DFT results

Rh growth on Rh(111) by thermal ALD with cyclopentadienylrhodium dicarbonyl followed by CH3CH2I and then H2, doses: 10 Pa for 2 s then 100 Pa for 10 s then 100 Pa for 10 s, with 5 s purges
functional: a mean-field microkinetic model on RPBE//rev-vdW-DF2 (worse than guessing on published processes)
remark: this model missed its lab check; the model has no sink for the precursor's carbon, so any that stays limits growth; near this end, may be a numerical spike
lowest temperature of the ALD window (scanned from 50 to 400 °C): 75 °C